First-principles data

DFT (r2SCAN) run on monoclinic In9Mg3Sr (space group C2/m, monoclinic) finished: shortest Mg–In distance = 3.00 angstrom, nearest-neighbour In–In distance = 3.10 angstrom, shortest Sr–In distance = 3.64 angstrom
DFT (r2SCAN) run on tetragonal Pt9NiNb2 (space group P4/mmm, tetragonal) finished: shortest Nb–Pt distance = 2.70 angstrom, nearest-neighbour Pt–Pt distance = 2.77 angstrom, shortest Ni–Pt distance = 2.78 angstrom
DFT (r2SCAN) run on hexagonal Bi2RhZr3Hf3 (space group P-62m, hexagonal) finished: shortest Hf–Rh distance = 2.65 angstrom, shortest Zr–Bi distance = 3.04 angstrom
r2SCAN+rVV10 run on triclinic C12H12ClFN2O3 (space group P-1, triclinic) finished: shortest H–N distance = 1.03 angstrom, shortest C–H distance = 1.08 angstrom, shortest C–O distance = 1.22 angstrom, nearest-neighbour N–N distance = 1.29 angstrom, shortest C–N distance = 1.32 angstrom, shortest C–F distance = 1.35 angstrom
DFT (r2SCAN) run on tetragonal InPd14Zr (space group P4/mmm, tetragonal) finished: nearest-neighbour Pd–Pd distance = 2.78 angstrom, shortest Zr–Pd distance = 2.78 angstrom, shortest Pd–In distance = 2.80 angstrom
DFT (r2SCAN) run on monoclinic ZnPd4Mg (space group C2/m, monoclinic) finished: shortest Pd–Zn distance = 2.59 angstrom, shortest Mg–Pd distance = 2.64 angstrom
DFT (r2SCAN) run on monoclinic Sn2OF5 (space group C2/m, monoclinic) finished: shortest Sn–F distance = 1.95 angstrom, shortest Sn–O distance = 2.04 angstrom
DFT (r2SCAN) run on rhombohedral Pt2PdNi (space group R-3m, rhombohedral) finished: shortest Ni–Pt distance = 2.59 angstrom, nearest-neighbour Pd–Pd distance = 2.74 angstrom
r2SCAN+rVV10 run on triclinic C25H20N2O8 (space group P1, triclinic) finished: shortest C–H distance = 1.08 angstrom, shortest C–O distance = 1.21 angstrom, shortest O–N distance = 1.22 angstrom, nearest-neighbour C–C distance = 1.38 angstrom
DFT (r2SCAN) run on Y3Pt4In2 (space group C2/m) finished: nearest-neighbour Pt–Pt distance = 2.69 angstrom, shortest Pt–In distance = 2.73 angstrom, shortest Y–Pt distance = 2.84 angstrom
DFT (r2SCAN) run on rhombohedral Y3La2 (space group R-3m, rhombohedral) finished: nearest-neighbour Y–Y distance = 3.59 angstrom, shortest La–Y distance = 3.67 angstrom
DFT (r2SCAN) run on tetragonal CrCu4Se4 (space group I-42m, tetragonal) finished: shortest Cu–Se distance = 2.40 angstrom, shortest Cr–Se distance = 2.42 angstrom
DFT (r2SCAN) run on tetragonal GeOSe (space group P-4, tetragonal) finished: shortest Ge–O distance = 1.76 angstrom, shortest Ge–Se distance = 2.34 angstrom
r2SCAN+rVV10 run on monoclinic BiTlNa2Se4 (space group P2/m, monoclinic) finished: shortest Tl–Se distance = 2.86 angstrom, shortest Bi–Se distance = 2.93 angstrom, shortest Na–Se distance = 2.97 angstrom
r2SCAN+U run on trigonal VNpCsCl6 (space group P312, trigonal) finished: shortest V–Cl distance = 2.52 angstrom, shortest Np–Cl distance = 2.76 angstrom, shortest Cs–Cl distance = 3.49 angstrom
r2SCAN+U+rVV10 run on monoclinic Mn2MgI6 (space group C2/m, monoclinic) finished: shortest Mg–I distance = 2.92 angstrom, shortest Mn–I distance = 2.92 angstrom